LDA predicts that cubic Ca-La-Zn compound CaLaZn4 in F-43m, cubic has a calculated bandgap energy of 0.0 eV. r2SCAN+SOC gives tetragonal potassium mercury tin selenide (K2HgSnSe4) in I-42m, tetragonal (at p = 2 GPa) a calculated bandgap energy of 1.8 eV. In experiments on K2HgSnSe4 (tetragonal) at ambient pressure, the band gap is 2.01 eV.